At the HSE06 with spin-orbit coupling level, SrAlGeH (space group P3m1) shows an offset of the lowest direct bandgap above the fundamental bandgap (HSE06 hybrid functional with spin–orbit interaction) of 0.40 eV and a decrease in the HSE06 bandgap on including SOC of 0.07 eV.
According to HSE06 with spin-orbit coupling, rock-salt SrS has an offset of the lowest direct bandgap above the fundamental bandgap (HSE06 hybrid functional with spin–orbit interaction) of 0.51 eV and a decrease in the HSE06 bandgap on including SOC of 0.04 eV.
According to HSE06 with spin-orbit coupling, FeOCl-type ZrNI has an offset of the lowest direct bandgap above the fundamental bandgap (HSE06 hybrid functional with spin–orbit interaction) of 0.00 eV and a decrease in the HSE06 bandgap on including SOC of 0.17 eV.
According to HSE06 with spin-orbit coupling, CsAuS (space group Cmcm) has an offset of the lowest direct bandgap above the fundamental bandgap (HSE06 hybrid functional with spin–orbit interaction) of 0.24 eV and a decrease in the HSE06 bandgap on including SOC of 0.14 eV.
At the HSE06 with spin-orbit coupling level, RhVO4 (space group Pmmn) shows an offset of the lowest direct bandgap above the fundamental bandgap (HSE06 hybrid functional with spin–orbit interaction) of 0.15 eV and a decrease in the HSE06 bandgap on including SOC of -0.01 eV.
According to HSE06 with spin-orbit coupling, Tl3NbSe4 (space group I-43m) has an offset of the lowest direct bandgap above the fundamental bandgap (HSE06 hybrid functional with spin–orbit interaction) of 0.17 eV and a decrease in the HSE06 bandgap on including SOC of 0.36 eV.
According to HSE06 with spin-orbit coupling, ZnInSnN3 (space group Cm) has an offset of the lowest direct bandgap above the fundamental bandgap (HSE06 hybrid functional with spin–orbit interaction) of 0.00 eV and a decrease in the HSE06 bandgap on including SOC of 0.00 eV.
According to HSE06 with spin-orbit coupling, CsAuSb (space group C2/m) has an offset of the lowest direct bandgap above the fundamental bandgap (HSE06 hybrid functional with spin–orbit interaction) of 0.00 eV and a decrease in the HSE06 bandgap on including SOC of 0.04 eV.